Computed values

| compound | symmetry | method | result |
|---|---|---|---|
| Ni2IrPt2 | R-3m | r²SCAN | bulk elastic modulus 259 GPa |
| SrPb2P2 | R-3m | r2SCAN+rVV10 | in-plane (ab) electron effective mass 0.13 mₑ; effective electron mass in the c direction 0.47 mₑ |